{"compound": "Cl6CsGeSb", "space_group": "P312", "method": "DFT (LDA)", "remark": "without LO-TO splitting", "highest Γ-point phonon frequency [cm-1]": 253}